When the Si–O complex (Si_Ga–O_P) in zinc-blende GaP (charge -1, spin 1/2, about C1 symmetry, nucleus: P with 4 Ga at 2.35 to 2.57 Å, 5.22 Å from the atom with the most spin) is calculated with DFT-HSE06 (remark: this charge is never the stable one; the isotropic part lacks core polarization), the ³¹P A-tensor principal component of least magnitude is 306 MHz, the ³¹P principal hyperfine coupling constant (intermediate in magnitude) is 315 MHz and the ³¹P principal hyperfine coupling constant (largest in magnitude) is 340 MHz.